Computed values

* Li2SrTa2Se7 [I4/mmm]: MACE-MPA-0 (machine-learned potential) formation energy per atom -0.92 eV per atom
* MnFe<sub>2</sub>PtNi<sub>8</sub> [Pmm2, No. 25]: r2SCAN meta-GGA (remark: doubtful: it includes the strain energy of another functional's geometry) formation energy per atom -0.20 eV per atom
* FeSe<sub>2</sub> [P6<sub>3</sub>/mmc, No. 194]: PBE+D3(BJ) formation energy per atom -0.24 eV per atom; vs lab value: FeSe2 (phase not stated): formation enthalpy -108.7 kJ/mol (298.15 K, derived from measured decomposition enthalpy at 857 K, decomposition calorimetry)
* Sc2In2GaN5 [Cm]: DFT (PBEsol) formation energy per atom -0.73 eV per atom
* Ga2PAs [Ima2]: DFT (PBEsol) formation energy per atom -0.35 eV per atom
* K<sub>2</sub>La<sub>2</sub>Si<sub>3</sub>O<sub>10</sub> [I4/mmm, No. 139]: MACE-MPA-0 (machine-learned potential) formation energy per atom -2.83 eV per atom
* GeSb<sub>2</sub>S<sub>4</sub> [I-4m2, No. 119]: PET-MAD-S 1.6 (machine-learned potential) (remark: doubtful: it includes the strain energy of another functional's geometry) formation energy per atom -0.15 eV per atom
* Ba3ZrTi2O9 [P4/mmm]: DFT (PBEsol) formation energy per atom -3.30 eV per atom
* W3Mo [P2/m]: rev-vdW-DF2 formation energy per atom 0.00 eV per atom
* PbHgSe<sub>2</sub> [P3m1, No. 156]: rev-vdW-DF2 formation energy per atom -0.25 eV per atom
* WTaAl6 [C2/m]: WC (remark: doubtful: it includes the strain energy of another functional's geometry) formation energy per atom -0.21 eV per atom
* PdNiSi [P-62m, No. 189]: vdW-DF (remark: doubtful: it includes the strain energy of another functional's geometry) formation energy per atom -0.37 eV per atom
* ordered Cs<sub>0.75</sub>Rb<sub>0.25</sub>F [Cmmm, No. 65]: PET-MAD-S 1.6 (machine-learned potential) formation energy per atom -2.88 eV per atom
* ordered KBeAs<sub>0.5</sub>P<sub>0.5</sub> [P-6m2, No. 187]: DFT (PBEsol) formation energy per atom -0.39 eV per atom
* gamma-Nb<sub>4</sub>N<sub>3</sub>: PET-OMat-S (machine-learned potential) formation energy per atom -0.94 eV per atom
* Ca2HfRuO6 [I4/m]: DFT (PBEsol) formation energy per atom -2.67 eV per atom
* CdIn<sub>2</sub>SiO<sub>6</sub> [P-6m2, No. 187]: optB88-vdW (remark: doubtful: it includes the strain energy of another functional's geometry) formation energy per atom -1.70 eV per atom
* NbTi<sub>2</sub>O<sub>6</sub> [C222, No. 21]: DFT (PBE) (remark: doubtful: it includes the strain energy of another functional's geometry) formation energy per atom -2.79 eV per atom
* ordered Bi<sub>2</sub>Se<sub>0.5</sub>S<sub>0.5</sub> [P-3m1, No. 164]: MACE-MPA-0 (machine-learned potential) (remark: doubtful: it includes the strain energy of another functional's geometry) formation energy per atom -0.18 eV per atom
* GeOS [P4/nmm]: DFT-LDA formation energy per atom -0.56 eV per atom
* DySm<sub>2</sub>Co<sub>2</sub>P<sub>2</sub> [Pbcm, No. 57]: DFT (PBE) formation energy per atom -0.84 eV per atom
* VNbO<sub>4</sub>, two-dimensional (2D) nanosheet: DFT (PBE) formation energy per atom -2.12 eV per atom
* NaAgO [P4/mmm, No. 123]: WC formation energy per atom -0.78 eV per atom
* MnTiO3 [R3c]: r2SCAN meta-GGA (remark: not the ground state; doubtful: it includes the strain energy of another functional's geometry) formation energy per atom -2.81 eV per atom; vs lab value: MnTiO3 (R-3): formation enthalpy -1355.6 kJ/mol (298 K)
* HfS2 [Fm-3m]: r2SCAN meta-GGA formation energy per atom -1.44 eV per atom
* ordered SnS<sub>0.5</sub>SeTe<sub>0.5</sub> [P3m1, No. 156]: rSCAN (remark: doubtful: it includes the strain energy of another functional's geometry) formation energy per atom -0.10 eV per atom
* rutile TiO<sub>2</sub>: DFT (PBEsol) (remark: doubtful: it includes the strain energy of another functional's geometry) formation energy per atom -3.09 eV per atom; vs lab value: formation enthalpy -218 kcal/mol (rutile)
* 15R-SiC [R3m]: r2SCAN meta-GGA (remark: doubtful: it includes the strain energy of another functional's geometry) formation energy per atom -0.36 eV per atom; vs lab value: formation enthalpy -65.6 kJ/mol (15R, 298 K)
* CuPt-ordered In<sub>0.5</sub>Ga<sub>0.5</sub>As: DFT (PBEsol) formation energy per atom -0.25 eV per atom
* TaO<sub>2</sub>Br [P4/mmm, No. 123]: SevenNet-0 (machine-learned potential) formation energy per atom -2.23 eV per atom
* ZnNSe<sub>3</sub> [C2/m, No. 12]: vdW-DF-cx (remark: doubtful: it includes the strain energy of another functional's geometry) formation energy per atom 0.24 eV per atom
* ZrSi<sub>5</sub>C<sub>6</sub> [P31m, No. 157]: DFT (PBEsol) formation energy per atom -0.15 eV per atom